With HISS, we obtain for Hf on Ga's site next to a vacancy of Ga in β-Ga2O3 (space group C2/m) (on the Ga site with 4 O neighbours at a mean 1.84 Å and the Ga site with 4 O neighbours at a mean 1.84 Å, net spin 2 μB at charge +2 and 1 μB at charge +1) (remark: one charge is never the lowest (negative U); the pair isn't bound at some charges; one vibration describes it poorly; such values missed their lab check) a Huang–Rhys factor in charge state +2, starting from the geometry of charge state +1 of 75, an accepting-mode phonon energy ħΩ for charge state +2, along the +2/+1 configuration coordinate of 20 meV, a Huang–Rhys factor in charge state +1, starting from the geometry of charge state +2 of 82, an accepting-mode phonon energy ħΩ for charge state +1, along the +2/+1 configuration coordinate of 31 meV and a luminescence band width at 0 K for capture of an electron by the defect with charge +2 of 0.53 eV.
With r2SCAN, we obtain for a missing P atom in zinc-blende gallium phosphide (total spin moment of 1 μB in the 0 charge state and 0 μB in the -1 charge state) (remark: one charge is never the lowest (negative U); one vibration describes it poorly; such values missed their lab check) a Huang–Rhys factor in charge state 0, starting from the geometry of charge state -1 of 46, an accepting-mode phonon energy ħΩ for charge state 0, along the 0/-1 configuration coordinate of 9 meV, a Huang–Rhys factor in charge state -1, starting from the geometry of charge state 0 of 48, an accepting-mode phonon energy ħΩ for charge state -1, along the 0/-1 configuration coordinate of 15 meV, a luminescence band width at 0 K for capture of an electron by the defect with charge 0 of 0.15 eV and a 0 K emission peak width (FWHM) for capture of a VBM hole by the -1 charge state of 0.13 eV.
Calculations on P on C's site next to interstitial H in 4H-SiC (space group P63mc) (on the hexagonal site of C, net spin 0 μB at charge +2 and 1 μB at charge +1, in a metastable form at charge +2) with HISS (remark: one charge is never the lowest (negative U); the pair isn't bound at some charges; one vibration describes it poorly; such values missed their lab check) yield a Huang–Rhys factor in charge state +2, starting from the geometry of charge state +1 of 24, an accepting-mode phonon energy ħΩ for charge state +2, along the +2/+1 configuration coordinate of 84 meV and an accepting-mode phonon energy ħΩ for charge state +1, along the +2/+1 configuration coordinate of 83 meV.
Calculations on a N interstitial in m-zirconia (net magnetization 0 μB (q = +1), 1 μB (q = 0), metastable geometry for q = +1) with r2SCAN (remark: a lower electronic state was found; one charge is never the lowest (negative U); one vibration describes it poorly; from an extrapolated curve; such values missed their lab check) yield a Huang–Rhys factor in charge state 0, starting from the geometry of charge state +1 of 120.
With HSE06, we obtain for N replacing O in anatase titanium dioxide (space group I41/amd) (net magnetization 1 μB (q = +2), 0 μB (q = +1), metastable geometry for q = +1) (remark: one charge is never the lowest (negative U); it has rearranged away from the named sites; a lower electronic state was found; one vibration describes it poorly; such values missed their lab check) a Huang–Rhys factor in charge state +2, starting from the geometry of charge state +1 of 53, an accepting-mode phonon energy ħΩ for charge state +2, along the +2/+1 configuration coordinate of 22 meV, a Huang–Rhys factor in charge state +1, starting from the geometry of charge state +2 of 31 and an accepting-mode phonon energy ħΩ for charge state +1, along the +2/+1 configuration coordinate of 36 meV.
Calculations on B on Si's site next to Ge on Si's site in α-quartz SiO2 (space group P3221) (net spin 1 μB at charge -2 and 0 μB at charge -3, in a metastable form at charge -3) with DD-r2SCAN (remark: one charge is never the lowest (negative U); the pair isn't bound at some charges; an unsure charge correction; one vibration describes it poorly; such values missed their lab check) yield a Huang–Rhys factor in charge state -2, starting from the geometry of charge state -3 of 45, an accepting-mode phonon energy ħΩ for charge state -2, along the -2/-3 configuration coordinate of 45 meV, a Huang–Rhys factor in charge state -3, starting from the geometry of charge state -2 of 37, an accepting-mode phonon energy ħΩ for charge state -3, along the -2/-3 configuration coordinate of 66 meV and a 0 K emission peak width (FWHM) for capture of a VBM hole by the -3 charge state of 0.58 eV.
With HSE06, we obtain for a H interstitial in B3 aluminum arsenide (total spin moment of 0 μB in the +1 charge state and 1 μB in the 0 charge state) (remark: one charge is never the lowest (negative U); one vibration describes it poorly; from an extrapolated curve; such values missed their lab check) a Huang–Rhys factor in charge state 0, starting from the geometry of charge state +1 of 28.
With r2SCAN, we obtain for Sb replacing La in hexagonal lanthanum oxide (space group P-3m1) (net magnetization 0 μB (q = +2), 1 μB (q = +1), metastable geometry for q = +1) (remark: one charge is never the lowest (negative U); one vibration describes it poorly; from an extrapolated curve; such values missed their lab check) a Huang–Rhys factor in charge state +1, starting from the geometry of charge state +2 of 66.
With HSE06, we obtain for Y replacing Ge in alpha-quartz germanium dioxide (space group P3121) (total spin moment of 1 μB in the 0 charge state and 0 μB in the -1 charge state) (remark: the same atoms are lower as another defect; one vibration describes it poorly; such values missed their lab check) a Huang–Rhys factor in charge state 0, starting from the geometry of charge state -1 of 52, an accepting-mode phonon energy ħΩ for charge state 0, along the 0/-1 configuration coordinate of 16 meV, a Huang–Rhys factor in charge state -1, starting from the geometry of charge state 0 of 88, an accepting-mode phonon energy ħΩ for charge state -1, along the 0/-1 configuration coordinate of 20 meV and a luminescence band width at 0 K for capture of an electron by the defect with charge 0 of 0.47 eV.
Calculations on the In–F complex (In_Hf–F_O) in monoclinic hafnium oxide (space group P21/c) (O sublattice position coordinated by 3 Hf atoms, mean separation 2.08 Å, total spin magnetization 1 μB (charge state -1), 0 μB (charge state -2)) with HSE06 (remark: one charge is never the lowest (negative U); it has rearranged away from the named sites; one vibration describes it poorly; from an extrapolated curve; such values missed their lab check) yield a Huang–Rhys factor in charge state -2, starting from the geometry of charge state -1 of 62.